DFT results

Formula	System	Functional	Remark	Log10 of the uptake rate on Ru(0001) over that on SiO2 (150 °C)	Log10 of the uptake rate on Ru(0001) over that on SiO2 (250 °C)
bare Ru(0001) versus amorphous SiO2 with 4.1 OH per nm²	initial uptake of RuO4 after the inhibitor (dimethylamino)trimethylsilane (100 Pa; a layer with a one-molecule gap in each cell wherever it stays), precursor at 10 Pa	transition-state theory on r2SCAN+rVV10 (no better than guessing on published processes)	this method missed its lab check on sticking probabilities; first steps on ideal surfaces, not a film's selectivity; one patch of a glass that a learned potential made; the slab has a lower form; this approach missed its lab check on selectivity; uptake on Ru(0001) may be too high; uptake on SiO2 may be too high	13.8	11.9